DFT results

DFT (r2SCAN) gives EuPd$_3$ [Pm$\bar{3}$m, #221] a mean Bader charge (Eu) of 1.39 e and a mean Bader charge (Pd) of -0.46 e.
DFT (r2SCAN) gives ScNi$_4$Ir [F$\bar{4}$3m, #216] a mean Bader charge (Sc) of 1.64 e, a mean Bader charge (Ni) of -0.18 e and a mean Bader charge (Ir) of -0.91 e.